compound & space group & theory & remark & mixing enthalpy with respect to Fm$\bar{3}$m RuZn$_{6}$ and Fm$\bar{3}$m RuCd$_{6}$ [meV atom⁻¹] \\
\hline
RuZnCd$_{5}$ & Immm, no. 71 & DFT (r2SCAN) & doubtful: the cell and its end members may not have kept one structure & 39.41 \\